Computed values

hybrid DFT (HSE06) predicts that a neutral Au-on-Cr antisite in AuInCr4S8 (space group F-43m) (28-atom cell, from the pure elements) (remark: doubtful: it includes the strain energy of another functional's geometry) has an E_f of 4.12 eV.
BEEF-vdW gives a neutral N-site vacancy (next to 2 Ge and 2 Si) in rhombohedral HfGe3Si2N8 (space group R3m) (vs. pure elements, 28 atoms/cell) (remark: doubtful: it includes the strain energy of another functional's geometry) an E_f of 3.04 eV.
DFT (r2SCAN) gives a neutral Si interstitial in rhombohedral Ge11Si (space group R3) (48-atom supercell, Si-rich conditions) an E_f of 4.08 eV.
N12 predicts that a neutral Se-site vacancy in orthorhombic YAgSeTe (space group Cmm2) (vs. pure elements, 32 atoms/cell) (remark: doubtful: it includes the strain energy of another functional's geometry) has an E_f of 2.72 eV.
SevenNet-l3i5 (machine-learned potential) gives a neutral Al-site vacancy (next to 2 Al, 4 B and 8 Ru) in tetragonal Ru4Al3B2 (space group P4/mmm) (vs. pure elements, 36 atoms/cell) an E_f of 2.24 eV.
r²SCAN+SOC predicts that neutral antisite In on the Ir sublattice in orthorhombic IrCuIn4 (space group Fmmm) (vs. pure elements, 24 atoms/cell) (remark: doubtful: it includes the strain energy of another functional's geometry) has an E_f of 1.36 eV.
DFT-PBEsol predicts that a neutral Se-site vacancy (site 1 of 3) in monoclinic Sc6PtSe5 (space group C2/m) (vs. pure elements, 36 atoms/cell) has an E_f of 4.22 eV.
DFT (r2SCAN) predicts that a neutral La vacancy (next to 2 P, 1 Sn and 3 Te) in La4SnPTe2 (space group P2/m) (32-atom cell, from the pure elements) has an E_f of 3.73 eV.
vdW-DF2 predicts that a neutral Mo-site vacancy (next to 6 Te) in trigonal ordered W0.5Mo0.5SSe0.5Te0.5 (space group P3m1) (vs. pure elements, 36 atoms/cell) (remark: doubtful: it includes the strain energy of another functional's geometry) has an E_f of 0.55 eV.
DFT-PBEsol gives a neutral Ge-site vacancy (site 2 of 4) in monoclinic ordered Sn0.6Ge0.4 (space group C2) (30-atom supercell, Ge-rich conditions) an E_f of 1.43 eV.
vdW-DF3-opt2 gives a neutral In interstitial in triclinic In3N2P (space group P1) (vs. pure elements, 24 atoms/cell) an E_f of 3.30 eV.
DFT (r2SCAN) gives neutral antisite I on the Br sublattice (site 1 of 2) in triclinic PtBr2I2 (space group P-1) (vs. pure elements, 30 atoms/cell) (remark: doubtful: it includes the strain energy of another functional's geometry) an E_f of 0.29 eV.
WC predicts that a neutral Ar interstitial in trigonal NaSrCuF6 (space group P312) (vs. pure elements, 27 atoms/cell) (remark: doubtful: it includes the strain energy of another functional's geometry) has an E_f of 1.31 eV.
PET-OMat-S (machine-learned potential) gives a neutral P vacancy (site 1 of 3) in InAl5P3Sb3 (space group P3m1) (48-atom cell, from the pure elements) an E_f of 3.15 eV.
hybrid DFT (HSE06) gives a neutral Se-site vacancy (site 4 of 7) in rhombohedral Cd6HgSe7 (space group R3m) (vs. pure elements, 42 atoms/cell) (remark: doubtful: it includes the strain energy of another functional's geometry) an E_f of 3.08 eV.
DFT-PBEsol predicts that a neutral Ba vacancy in BaFeRhP2 (space group I-4m2) (25-atom cell, from the pure elements) has an E_f of 2.74 eV.
DFT (r2SCAN) predicts that a neutral V vacancy in V2AlN (space group P63/mmc) (32-atom cell, from the pure elements) has an E_f of 1.86 eV.
DFT (r2SCAN) predicts that neutral antisite As on the Sb sublattice in trigonal ordered In0.25Al0.75As0.75Sb0.25 (space group P3m1) (vs. pure elements, 32 atoms/cell) has an E_f of -0.80 eV.
SevenNet-0 (machine-learned potential) gives neutral antisite Nb on the Ti sublattice in cubic TiNbFe4 (space group F-43m) (vs. pure elements, 24 atoms/cell) an E_f of 0.60 eV.
TM gives neutral antisite As on the In sublattice (site 3 of 6) in triclinic In6GaNAs6 (space group P1) (vs. pure elements, 42 atoms/cell) (remark: doubtful: it includes the strain energy of another functional's geometry) an E_f of 1.60 eV.
SevenNet-l3i5 (machine-learned potential) predicts that a neutral La-site vacancy (site 1 of 3) in orthorhombic La3Ti4O12 (space group Amm2) (vs. pure elements, 38 atoms/cell) has an E_f of 6.43 eV.
DFT-PBEsol gives a neutral Sc-site vacancy (next to 12 Cu, 1 Pd and 3 Sc) in trigonal Sc3PdCu8 (space group P3m1) (vs. pure elements, 36 atoms/cell) an E_f of 2.57 eV.
r²SCAN+D3(BJ)-ATM gives a neutral Y-site vacancy in cubic KYRuH6 (space group F-43m) (vs. pure elements, 72 atoms/cell) (remark: doubtful: it includes the strain energy of another functional's geometry) an E_f of 6.88 eV.
DFT (r2SCAN) predicts that a neutral Ag vacancy (site 1 of 3) in Ba2Ag4Zn3Ga (space group P-4m2) (30-atom cell, from the pure elements) has an E_f of 0.58 eV.